CuSbSe (#31) by vdW-DF-cx → computed band gap 0.0 eV
LiCoCrO4 (#74) by r2SCAN+U → heat of formation -1.8 eV atom⁻¹
Li3MoO4 (#2) by DFT (r2SCAN) → atomic volume 9 Å^3/atom
SrB2O4 (Pbcn) by DFT (r2SCAN) → net spin moment 0.0 μB per atom
Ba4Ir2O9 (01-11) (#150) by DFT (r2SCAN) → surface energy per unit area 0.9 J/m2
ThNi2B2 (C2/c), no spin by DFT (r2SCAN) → atomic volume 13 Å^3/atom
Cd2ZnTe2Se (Cmc21) by DFT (r2SCAN) → shear modulus 17 GPa, Young's modulus 46 GPa
Ta4Fe3 (#191) by DFT (r2SCAN) → net spin moment 0.7 μB per atom
WAl4 (1 1 -1) (#8) by DFT (r2SCAN) → surface energy per unit area 1.6 J/m2
Ba6Sc2Ga4O15 (#13) by DFT (r2SCAN) → shear modulus 56 GPa, Young's modulus 142 GPa
Pb8Te (1 1 1) (#139) by DFT (r2SCAN) → E_vac − E_F 4.1 eV
Rb2LiSbCl6 (#225) by DFT (r2SCAN) → atomic volume 28 Å^3/atom
AgZn2AlTe4 (#121) by AFQMC on cohesion (against r2SCAN+rVV10) → cohesive energy correction ΔE_coh from AFQMC -0.15 eV atom⁻¹
DyFeAl4 (P21/m) by DFT (r2SCAN) → mass density 5.22 g/cm^3, energy above the convex hull of competing phases 96 meV atom⁻¹, DOS at the Fermi level 0.32 per eV per atom
TiGeO3 (#148) by HSE06+D3 → computed minimum direct energy gap 2.43 eV, mass density 4.17 g/cm^3, energy above the convex hull of competing phases 138 meV atom⁻¹
β-K2SO4-type Cs2SeO4 (#62) by DFT (r2SCAN) → mass density 4.44 g/cm^3, energy above the convex hull of competing phases -179 meV atom⁻¹, E_coh 3.74 eV atom⁻¹ [lab value: density = 4.4528 g/cm³ (293 K)]